First-principles data

According to DD-PBE0 on HSE06 geometries, the Hf-B pair (Hf_{Al}–B_{Al}) in aluminium nitride (charge 0, spin 1/2, about C1 symmetry, nucleus: Al with 4 N at 1.88 to 1.95 Å, 2.87 Å from the atom with the most spin) (remark: the sign means little, as η is near 1) has a quadrupole coupling eQVzz/h of ²⁷Al of 3.85 MHz.
According to PBEsol on HSE06 geometries, Sc on Al's site in alpha-Al2O3 [R-3c] (charge +1, spin 1/2, about C1 symmetry, nucleus: Al with 5 O at 1.78 to 1.97 Å, 2.4 Å from the atom with the most spin) has a quadrupole coupling eQVzz/h of ²⁷Al of 5.93 MHz and a net spin on the atom (in its Voronoi cell) of 0.002 electrons.